DFT results

DD-RSH-CAM predicts that interstitial Ar in alpha-Al2O3 in R-3c (remark: this charge state isn't settled) has an Ar–Al nearest-neighbour bond length for charge +3 of 2.15 Å, an Ar–O nearest-neighbour bond length for charge 0 of 2.17 Å and an Ar–Al nearest-neighbour bond length for charge -2 of 2.02 Å.